First-principles data

| Formula | Symmetry | Case | Functional | Remark | Highest optical phonon frequency at Γ [cm^-1] |
|---|---|---|---|---|---|
| indium telluride chloride (InTeCl) | No. 186 | - | PET-MAD-S 1.6+D3(BJ) (machine-learned potential) | without LO-TO splitting | 218 |
| cadmium chloride (CdCl$_{2}$) | No. 58 | at the lattice parameters of CaCl$_{2}$ | GGA-PBEsol | without LO-TO splitting | 241 |
| ReMoO6 | P4/mmm | - | LDA | without LO-TO splitting | 901 |
| Fe3 Ru1 Si4 | No. 146 | -1% (0001) biaxial strain | GGA-PBEsol | without LO-TO splitting | 479 |